[r2SCAN+rVV10] H2S adsorbed on α-cristobalite SiO2(101) with 4.9 Si-H per nm², coverage 0.61 per nm², intact (remark: not checked against measurements): adsorbate binding energy Eb (more negative = stronger binding) = -0.22 eV
[r2SCAN+rVV10//rev-vdW-DF2] Ir(MeCp)(chd) adsorbed on Ir(111) precovered with 5.0 O per nm², 1.61 nm² cell, chd: 1,3-cyclohexadiene (remark: the same calculation in rev-vdW-DF2 missed its lab check on clean surfaces): adsorption energy ΔE_ads (exothermic negative) = -1.73 eV, ΔΔE_ads vs. clean surface (positive = weaker binding) = -0.16 eV
[rev-vdW-DF2] Ta(NMe2)5 adsorbed on W(110), with half a layer of O in threefold hollows (2×1), coverage 0.88 per nm², intact (remark: not checked against measurements): adsorbate binding energy Eb (more negative = stronger binding) = -1.12 eV
[HSE06-D3//r2SCAN+rVV10] NH2 adsorbed on β-Si3N4(0001) with 6.0 OH and 6.0 NH per nm², coverage 0.67 per nm², intact (remark: not checked against measurements; the surface is metastable, as it has a lower form): adsorbate binding energy Eb (more negative = stronger binding) = -0.53 eV
[rev-vdW-DF2//r2SCAN+rVV10] RuCp2 adsorbed on Si(111), with one CH3 on each top Si atom, associative (non-dissociative) adsorption at 0.87 nm⁻² (remark: not checked against measurements): adsorbate binding energy Eb (more negative = stronger binding) = -0.34 eV
[RPA@PBEsol//r2SCAN+rVV10] H2O adsorbed on 4H-SiC(000-1), with one H on each top C atom, coverage 1.02 per nm², intact (remark: not checked against measurements): adsorbate binding energy Eb (more negative = stronger binding) = -0.08 eV
[ωB97M-V//r2SCAN+rVV10] MgCp2 adsorbed on Si0.5Ge0.5(100)-(2×1), with one H on each dimer atom, associative (non-dissociative) adsorption at 0.82 nm⁻² (remark: not checked against measurements; one random arrangement of the alloy): adsorbate binding energy Eb (more negative = stronger binding) = -0.62 eV
[rev-vdW-DF2] (3-aminopropyl)triethoxysilane adsorbed on Ru(0001), with a full layer of H in fcc hollows, associative (non-dissociative) adsorption at 0.63 nm⁻² (remark: not checked against measurements; at best metastable, as a reacted form is lower in r2SCAN+rVV10): adsorbate binding energy Eb (more negative = stronger binding) = -1.15 eV